Calculated properties

At the LDA level, BiSbS3 (space group Pmn21, no. 31) (at the lattice parameters of BiSbSe3) shows a computed bandgap of 1.0 eV.